Simulation summary

amorphous SiO₂ surface at a coverage of 4.1 OH per nm², N atom (bonded to 2 C and Hf; one of 3 alike) of intact adsorbed Hf(NEtMe)4, 0.69 nm⁻² coverage
functional: r²SCAN ΔSCF on r²SCAN+rVV10 geometries
remark: not checked against measurements; one small patch, and a learned potential made the glass; the surface is metastable, as it has a lower form; at best metastable, as a reacted form is lower
core-level N 1s binding-energy shift (relative to N bonded to 2 C and Hf in gaseous Hf(NEtMe)4): 0.26 eV
initial-state part of the N 1s shift (relative to N bonded to 2 C and Hf in gaseous Hf(NEtMe)4): 0.82 eV
final-state (screening) part of the N 1s shift (relative to N bonded to 2 C and Hf in gaseous Hf(NEtMe)4): -0.56 eV